formula, space group, case, method, interatomic distance of the most elongated Zr-N neighbor pair at 12.5% strain in tension [angstrom], interatomic distance of the most elongated Zr-N neighbor pair at 15% strain in tension [angstrom], interatomic distance of the most elongated Zr-N neighbor pair at 17.5% strain in tension [angstrom]
ZrN (zirconium nitride), Fm-3m, [111] tensile deformation with full transverse and shear relaxation, r2SCAN, 2.351, 2.367, 2.385